Simulation summary

Crystal, Symmetry, Functional, Result
Sr3Ca6Mg, P21/m, r2SCAN, Sr 4d projected DOS at the Fermi level (states/eV per Sr atom) 1.21; Ca 3d projected DOS at the Fermi level (states/eV per Ca atom) 0.81
BaZn2Ga, R-3m, r2SCAN, Ba 5d projected DOS at the Fermi level (states/eV per Ba atom) 1.46; Zn 3d projected DOS at the Fermi level (states/eV per Zn atom) 0.011; Ga 4s projected DOS at the Fermi level (states/eV per Ga atom) 0.047; Ga 4p projected DOS at the Fermi level (states/eV per Ga atom) 0.50
Ba2YMnTe5, Cmc21, r2SCAN+rVV10, Ba 5d projected DOS at the Fermi level (states/eV per Ba atom) 0.055; Y 4d projected DOS at the Fermi level (states/eV per Y atom) 0.074; Mn 3d projected DOS at the Fermi level (states/eV per Mn atom) 0.29; Te 5s projected DOS at the Fermi level (states/eV per Te atom) 0.002; Te 5p projected DOS at the Fermi level (states/eV per Te atom) 0.47
LaPd4CuGa2, R-3m, r2SCAN, La 5d projected DOS at the Fermi level (states/eV per La atom) 0.69; La 4f projected DOS at the Fermi level (states/eV per La atom) 0.092; Pd 4d projected DOS at the Fermi level (states/eV per Pd atom) 0.17; Cu 3d projected DOS at the Fermi level (states/eV per Cu atom) 0.12; Ga 4s projected DOS at the Fermi level (states/eV per Ga atom) 0.065; Ga 4p projected DOS at the Fermi level (states/eV per Ga atom) 0.43
Au4Sb2Te3, C2/m, r2SCAN+rVV10, Au 5d projected DOS at the Fermi level (states/eV per Au atom) 0.15; Sb 5s projected DOS at the Fermi level (states/eV per Sb atom) 0.056; Sb 5p projected DOS at the Fermi level (states/eV per Sb atom) 0.51; Te 5s projected DOS at the Fermi level (states/eV per Te atom) 0.023; Te 5p projected DOS at the Fermi level (states/eV per Te atom) 0.57
SrNiCu, P-6m2, r2SCAN, Sr 4d projected DOS at the Fermi level (states/eV per Sr atom) 0.29; Ni 3d projected DOS at the Fermi level (states/eV per Ni atom) 0.68; Cu 3d projected DOS at the Fermi level (states/eV per Cu atom) 0.18
La6CN2F3, C2/m, r2SCAN, La 5d projected DOS at the Fermi level (states/eV per La atom) 0.56; La 4f projected DOS at the Fermi level (states/eV per La atom) 0.10; C 2p projected DOS at the Fermi level (states/eV per C atom) 0.054; N 2p projected DOS at the Fermi level (states/eV per N atom) 0.030; F 2p projected DOS at the Fermi level (states/eV per F atom) 0.025
FeTaTe4, Pmn21, r2SCAN+rVV10, Fe 3d projected DOS at the Fermi level (states/eV per Fe atom) 0.38; Ta 5d projected DOS at the Fermi level (states/eV per Ta atom) 0.35; Te 5s projected DOS at the Fermi level (states/eV per Te atom) 0.008; Te 5p projected DOS at the Fermi level (states/eV per Te atom) 0.23
ordered Ta0.5Nb1.5Se, C2/m, r2SCAN, Ta 5d projected DOS at the Fermi level (states/eV per Ta atom) 0.47; Nb 4d projected DOS at the Fermi level (states/eV per Nb atom) 0.72; Se 4p projected DOS at the Fermi level (states/eV per Se atom) 0.11
Sr3Pd5Al6, Pmmn, r2SCAN, Sr 4d projected DOS at the Fermi level (states/eV per Sr atom) 0.41; Pd 4d projected DOS at the Fermi level (states/eV per Pd atom) 0.21; Al 3p projected DOS at the Fermi level (states/eV per Al atom) 0.58
TiTe2, P63mc, r2SCAN+rVV10, Ti 3d projected DOS at the Fermi level (states/eV per Ti atom) 1.00; Te 5s projected DOS at the Fermi level (states/eV per Te atom) 0.007; Te 5p projected DOS at the Fermi level (states/eV per Te atom) 0.14
LaTiSb2, P4/nmm, r2SCAN+rVV10, La 5d projected DOS at the Fermi level (states/eV per La atom) 0.23; La 4f projected DOS at the Fermi level (states/eV per La atom) 0.064; Ti 3d projected DOS at the Fermi level (states/eV per Ti atom) 0.55; Sb 5s projected DOS at the Fermi level (states/eV per Sb atom) 0.017; Sb 5p projected DOS at the Fermi level (states/eV per Sb atom) 0.13